Calculated properties

* H$_{8}$Si$_{12}$C$_{4}$O$_{23}$F$_{2}$ (P1): G0W0@r2SCAN, before the exciton calculated G0W0 band gap without excitonic effects 8.11 eV
* HgO$_{40}$Si$_{8}$Sr$_{23}$ (P2): G0W0@r2SCAN, before the exciton calculated G0W0 band gap without excitonic effects 5.04 eV
* AsLaO$_{9}$W$_{2}$ (C2/c): G0W0@r2SCAN, before the exciton calculated G0W0 band gap without excitonic effects 6.25 eV
* Mg$_{31}$O$_{40}$PbZn$_{8}$ (I4/m): G0W0@r2SCAN, before the exciton calculated G0W0 band gap without excitonic effects 4.14 eV